Calculated properties

## cubic Y-Zn-Al compound Y2ZnAl (space group Fm-3m, #225)
PBEsol results
remark: doubtful: two programs disagree under PBEsol
electron-phonon coupling constant λ: 0.259